Computed values

| Formula | Space group | Functional | Formation energy [eV atom⁻¹] |
|---|---|---|---|
| RhMoNbTa | F-43m, cubic | mBEEF | -0.30 |